When an Au interstitial defect in corundum (alumina) (net spin moment: 0 μB for charge +1, 1 μB for charge 0, metastable defect configuration for charge +1) is calculated with DFT-r2SCAN (remark: one charge is never the lowest (negative U); this method missed its lab check), the (+1/0) level relative to the valence band maximum is 4.61 eV and the donor ionization energy (+1/0) is 2.54 eV.
We ran rev-vdW-DF2 on Bi atom adsorbed on the surface of a freestanding 1T-PtS₂ monolayer (remark: depends on the cell's size; such values missed their lab check) and found that its (+1/0) level relative to the valence band maximum is 0.40 eV, its donor ionization energy (+1/0) is 1.36 eV and its defect level ε(+1/0) with respect to the vacuum level is -6.16 eV.
When substitutional Sn on the Ga site neighboring substitutional N on the O site in IGZO (P2/m) (cation-ordered phase, lowest-total-energy configuration at each defect charge) is calculated with DFT-r2SCAN (remark: its two charges lie on unlike sites or axes; not checked against measurements), the (+1/0) level relative to the valence band maximum is 0.52 eV, the pressure dependence of the (+1/0) level above EV, d(ET − EV)/dP is -13 meV/GPa and the pressure dependence of the (+1/0) level depth below EC, d(EC − ET)/dP is 32 meV/GPa.
We ran r2SCAN+rVV10 with HSE06 band edges on Br on Se's site in As2Se3 (C2/m) (on the 4i site with 3 As neighbours at a mean 2.62 Å) (remark: this method missed its lab check) and found that its (+1/−1) level relative to the valence band maximum is 0.82 eV and its (+1/−1) level's depth below the conduction band minimum is 0.24 eV.
When Sr on Ga's site in wurtzite GaN (P63mc) is calculated with DD-RSH-CAM (remark: this method missed its lab check), the (+1/0) level relative to the valence band maximum is 0.72 eV, the donor ionization energy (+1/0) is 2.91 eV, the acceptor ionization energy (0/−1) is 1.14 eV and the (0/−1) level's depth below the conduction band minimum is 2.49 eV.
We ran DD-RSH-CAM on a Mo interstitial defect in monoclinic hafnium oxide (P2₁/c) (remark: a lower state may be missing; less sure for a partly filled d or f shell; this method missed its lab check) and found that its (+2/+1) level relative to the valence band maximum is 4.25 eV, its (+2/+1) level's depth below the conduction band minimum is 2.53 eV, its (+1/0) level relative to the valence band maximum is 5.22 eV and its donor ionization energy (+1/0) is 1.56 eV.
When substitutional Ge on the Mo site in molybdenite (molybdenum disulfide) (P6₃/mmc) is calculated with DD-RSH-CAM, the acceptor ionization energy (0/−1) is 0.27 eV, the (0/−1) level's depth below the conduction band minimum is 1.20 eV, the (−1/−2) level relative to the valence band maximum is 0.83 eV and the (−1/−2) level's depth below the conduction band minimum is 0.63 eV.
When substitutional C on the Sn site in rutile tin dioxide (P4₂/mnm) is calculated with DD-RSH-CAM (remark: the host's gap may be too wide), the (+1/0) level relative to the valence band maximum is 2.44 eV and the donor ionization energy (+1/0) is 1.70 eV.
When substitutional Ru on the Zr site in monoclinic zirconia (P2₁/c) (spin state with total moment 1 μB for defect charge -1 and 0 μB for defect charge -2) is calculated with HISS (remark: this method missed its lab check), the (−1/−2) level relative to the valence band maximum is 4.60 eV and the (−1/−2) level's depth below the conduction band minimum is 1.54 eV.
When intralayer interstitial Se in free-standing monolayer WSe₂ (2H phase) is calculated with r2SCAN+rVV10 with spin–orbit coupling (remark: the same atoms are lower as another defect; such values missed their lab check), the acceptor ionization energy (0/−1) is 1.40 eV, the (0/−1) level's depth below the conduction band minimum is 0.01 eV and the defect level ε(0/-1) with respect to the vacuum level is -3.69 eV.
When intralayer interstitial Fe in free-standing monolayer MoTe₂ (2H phase) is calculated with dielectric-dependent range-separated hybrid r2SCAN (remark: such values missed their lab check), the (+2/+1) level relative to the valence band maximum is -0.18 eV, the (+2/+1) level's depth below the conduction band minimum is 2.09 eV, the defect level ε(+2/+1) with respect to the vacuum level is -5.58 eV, the (+1/0) level relative to the valence band maximum is 0.75 eV, the donor ionization energy (+1/0) is 1.15 eV and the defect level ε(+1/0) with respect to the vacuum level is -4.64 eV.
In the lab, Si (Fd-3m) shows a defect level above the valence band of 0.4 eV (for W, donor, interstitial W, DLTS) and a defect level above the valence band of 0.4 eV (for W, donor, probably interstitial). When a W interstitial defect in diamond cubic silicon (spin state with total moment 1 μB for defect charge +1 and 0 μB for defect charge 0) is calculated with DD-r2SCAN, the (+1/0) level relative to the valence band maximum is 0.33 eV and the donor ionization energy (+1/0) is 0.82 eV.
We ran DFT-HSE06 on Cr on W's site in free-standing monolayer 2H-WS2 (remark: such values missed their lab check) and found that its (+1/0) level relative to the valence band maximum is -0.18 eV, its donor ionization energy (+1/0) is 2.54 eV, its defect level ε(+1/0) with respect to the vacuum level is -6.30 eV, its acceptor ionization energy (0/−1) is 1.79 eV, its (0/−1) level's depth below the conduction band minimum is 0.58 eV and its defect level ε(0/-1) with respect to the vacuum level is -4.33 eV.
When S on W's site in free-standing monolayer WSSe (Janus 2H) is calculated with dielectric-dependent range-separated hybrid r2SCAN (remark: such values missed their lab check), the (+1/0) level relative to the valence band maximum is 0.50 eV, the donor ionization energy (+1/0) is 2.26 eV, the defect level ε(+1/0) with respect to the vacuum level is -5.62 eV, the acceptor ionization energy (0/−1) is 1.76 eV, the (0/−1) level's depth below the conduction band minimum is 1.00 eV and the defect level ε(0/-1) with respect to the vacuum level is -4.36 eV.
When substitutional Mg on the Ge site in zinc-blende Ge₀.₅Si₀.₅ (F4̄3m) is calculated with DD-RSH-CAM (remark: a charge may not be stable), the acceptor ionization energy (0/−1) is 0.47 eV, the (0/−1) level's depth below the conduction band minimum is 0.53 eV, the (−1/−2) level relative to the valence band maximum is 0.66 eV and the (−1/−2) level's depth below the conduction band minimum is 0.34 eV.
We ran HISS on interstitial C in β-Si3N4 (P63/m) (net spin 1 μB at charge +1 and 2 μB at charge 0, in a metastable form at charge 0) (remark: this method missed its lab check) and found that its (+1/0) level relative to the valence band maximum is 3.44 eV and its donor ionization energy (+1/0) is 3.18 eV.